Calculated properties

We ran DFT-r2SCAN on Ag incorporated on the Cu sublattice (Ag$_\text{Cu}$) in Ca$_{3}$Cu$_{2}$Al$_{7}$ (C2/m) (1 in every 6 substituted) and found that its energy of substitution is 0.2 eV. We ran r²SCAN+SOC on Cl incorporated on the C sublattice (Cl$_\text{C}$) (site 2 of 2) in HfNb$_{2}$Ti$_{3}$C$_{6}$ (C2/m) (1 in every 18 substituted) (remark: doubtful: it includes the strain energy of another functional's geometry) and found that its energy of substitution is 1.2 eV. We ran DFT-r2SCAN on Ca substituting for Mg (4-fold site) in Mg9Si5 (P63/m) (1 in 18) and found that its energy of substitution is -0.6 eV. When As incorporated on the Se sublattice (As$_\text{Se}$) in BeZn$_{3}$Se$_{4}$ (P$\bar{4}$3m) (1 in every 16 substituted) is calculated with MS-PBEl (remark: doubtful: it includes the strain energy of another functional's geometry), the energy of substitution is 2.1 eV.